Computed values

SevenNet-0 (machine-learned potential) gives Ti2CoAl (F-43m) a lowest optical phonon at the zone centre (negative if imaginary) of 51.24 cm⁻¹.